First-principles data

S7SeSn2Zr2 (Pm, monoclinic), two-dimensional (2D) nanosheet, 1 layer; vdW-DF2 (remark: doubtful: it includes the strain energy of another functional's geometry); formation enthalpy: -0.89 eV atom⁻¹
Al2CaSe4, (100) surface slab, about 7 Å thick (on the ordered crystal's own axes), with S for the outermost Se; LDA; electron affinity χ: 3.47 eV
ordered Zr0.75Ti0.25O2 (Cmmm, orthorhombic); HSE06; calculated band gap: 4.23 eV
CdN2Si(110) slab (I-42d, tetragonal), 10.1 Å film; HSE06; electron affinity χ: 3.56 eV
Ga2Mg3N8P2Zn (P1, triclinic); HSE06; directionally averaged hole effective mass (harmonic mean): 1.291 m_0; GH: 97.15 GPa; VRH-averaged elastic modulus E: 246.9 GPa; ΔH_mix relative to Mg2GaPN4 (Pmn21) and Zn2GaPN4 (Pmn21): -2.107 meV per atom; polycrystalline Poisson's ratio ν (Hill average): 0.271; longitudinal acoustic velocity (polycrystalline average): 8.460 km s⁻¹
In5N6Sc (Pmm2, orthorhombic); PBEsol; formation enthalpy: -0.31 eV atom⁻¹
B2LaO6Sc (R-3, rhombohedral), Ba substituting for La (Ba_La), 1 in 4; PBEsol (remark: doubtful: it includes the strain energy of another functional's geometry); substitutional energy: 3.64 eV
AsCuSe2(100) slab (Pna21, orthorhombic), 3.8 Å film; EV93; ionisation energy: 4.61 eV
Ag2InSe2S (Cc); HSE06; mean density of states in a window of roughly ±0.4 eV centred on EF: 0.453 states/eV per atom
Ca2CuPd2, (100) surface slab, about 7 Å thick (on the ordered crystal's own axes); HSE06; mean density of states in a window of roughly ±0.2 eV centred on EF: 0.326 states/eV per atom
CaLaZn(100) slab (I4mm, tetragonal), 9.0 Å film; HSE06; vacuum work function: 2.98 eV
GaSr3Zn2 (P-3m1, trigonal); r2SCAN; mean density of states in a window of roughly ±0.4 eV centred on EF: 0.620 states/eV per atom
BaF8Mo2(010) slab (Immm, orthorhombic), 12.5 Å film; BEEF-vdW (remark: not the ground state); ionisation energy: 5.36 eV
SiS (C2/m); vdW-DF2; atomic volume: 25.3 Å3/atom
Tl2HgGeTe4 (I-42m), (100) surface, 8.3 Å film; HSE06; electron affinity χ: 3.97 eV
L1₂-ordered AgPt3, Al substituting for Pt (Al_Pt), 1 in 24; PBEsol; substitutional energy: -2.03 eV